{"formula": "rhombohedral BiSb3Te6", "sg": "R3m", "case": "temperature: 300, bands: hse06", "xc": "Boltzmann transport with scattering in proportion to the density of states (r2SCAN's bands fitted to HSE06's, with spin-orbit coupling)", "Seebeck coefficient α (no doping, 300 K, 1/τ ∝ DOS) [uV/K]": -60}
{"formula": "orthorhombic GaSrP", "sg": "Pnma", "xc": "hybrid DFT (HSE06)", "Λ50 at 300 K (phonon BTE, HSE06) [nm]": 36.6, "fractional four-phonon scattering rate Γ4/Γ_tot of heat-carrying phonons at 300 K from the HSE06 Boltzmann transport equation (BTE) [%]": 4.7}
{"formula": "NaPd6PuO8", "sg": "Pm-3", "xc": "DFT (r2SCAN)", "mean atomic volume [Å3/atom]": 12.1}
{"formula": "hexagonal Ga2Y", "sg": "P6/mmm", "case": "element: Ga", "xc": "r2SCAN, harmonic", "single-axis r.m.s. atomic displacement √⟨u²⟩ of Ga at T = 298 K (r2SCAN meta-GGA) [angstrom]": 0.100}
{"formula": "SrMg2P2", "sg": "P-3m1", "xc": "DFT (r2SCAN)", "κL along the highest-κ direction at 300 K (r2SCAN, BTE) [W/(m K)]": 8.00, "isotopically pure average lattice thermal conductivity at 300 K (r2SCAN, BTE) [W/(m K)]": 7.56, "4-phonon to total scattering rate ratio for heat-carrying modes (phonon BTE, r2SCAN, 300 K) [%]": 4.0, "Λ50 at 300 K (phonon BTE, r2SCAN) [nm]": 51.5, "κL along a at 300 K (BTE, r2SCAN) [W/(m K)]": 8.00, "b-axis κl at T = 300 K obtained by solving the BTE with the r²SCAN functional [W/(m K)]": 8.00}
{"formula": "(11-2) monoclinic RuCoSrO5 surface", "sg": "C2/c", "xc": "DFT (r2SCAN)", "remark": "perhaps lowered by a distortion", "γ_surf [J m⁻²]": 0.87}
{"formula": "tetragonal In11S16", "sg": "P-4m2", "xc": "r2SCAN+rVV10", "modulus of rigidity [GPa]": 18, "elastic modulus [GPa]": 49}
{"formula": "Ca2Ni3O8", "sg": "C2/m", "xc": "r2SCAN+U", "4-phonon to total scattering rate ratio τ_4ph⁻¹/τ_tot⁻¹ for heat-carrying modes (phonon BTE, r2SCAN+U, 300 K) [%]": 2.5}